DFT results

Al3NiRu2 in Cmmm by DFT-PBE -> density of states N(E) averaged over approximately E_F ± 0.4 eV 0.308 states/eV per atom
Al5Pt2Ni2Ir in Cm by DFT-PBEsol -> density of states N(E) averaged over approximately E_F ± 0.4 eV 0.361 states/eV per atom
Zn4Th in I4/mmm, neutral C_i center, biaxially strained by -1.5% in the (001) plane, cell of 25 atoms by DFT-r2SCAN -> density of states N(E) averaged over approximately E_F ± 0.4 eV 0.438 states/eV per atom
CrCo2Si in Fm-3m, Sn_Si center, substituted fraction x = 1/8 by AM05 -> density of states N(E) averaged over approximately E_F ± 0.4 eV 0.787 states/eV per atom, largest local magnetic moment (spin contribution) 2.151 μB
VTa4C5 in R-3m by r²SCAN+SOC -> density of states N(E) averaged over approximately E_F ± 0.4 eV 0.349 states/eV per atom
WSiC2 in P3m1, neutral C_Si center (site 2 of 2), 32-atom supercell by vdW-DF-cx -> density of states N(E) averaged over approximately E_F ± 0.4 eV 0.353 states/eV per atom
PdCo3Si4 in R3, neutral V_Si center (next to 6 Co, 1 Pd and 6 Si), 32-atom supercell by DFT-PBEsol (remark: doubtful) -> density of states N(E) averaged over approximately E_F ± 0.4 eV 0.360 states/eV per atom
ZrHfC2 in P4/mmm, N_C center (next to 2 Hf and 4 Zr), substituted fraction x = 1/16 by DFT-r2SCAN -> density of states N(E) averaged over approximately E_F ± 0.4 eV 0.130 states/eV per atom
Mg2Hg in Pnma by DFT-PBEsol -> density of states N(E) averaged over approximately E_F ± 0.4 eV 0.329 states/eV per atom
PbGa4Si in R3m, Sn_Ga center (site 3 of 4), 25% Sn substitution by PW91 -> density of states N(E) averaged over approximately E_F ± 0.4 eV 0.464 states/eV per atom
RuWSi in P31m, As_Si center (3-fold site), substituted fraction x = 1/9 by DFT-PBE (remark: doubtful: the average over energy may be far from the value at the Fermi level itself, and can even change the other way) -> density of states N(E) averaged over approximately E_F ± 0.4 eV 0.861 states/eV per atom
GaCr2C MAX phase by WC -> density of states N(E) averaged over approximately E_F ± 0.4 eV 0.930 states/eV per atom
Ba2ZrTaO6 in Cmmm, Sr substituting for Ba, 1 in 6 by DFT-PBEsol -> density of states N(E) averaged over approximately E_F ± 0.4 eV 0.188 states/eV per atom
ZrCo2Si2 in I4/mmm by DFT-r2SCAN -> density of states N(E) averaged over approximately E_F ± 0.4 eV 0.487 states/eV per atom
Pt4GeSi3 in Pm by DFT-r2SCAN -> density of states N(E) averaged over approximately E_F ± 0.4 eV 0.240 states/eV per atom
Pb3C2Ge in P3m1, B_C center (site 2 of 2), 25% B substitution by DFT-r2SCAN -> density of states N(E) averaged over approximately E_F ± 0.4 eV 0.222 states/eV per atom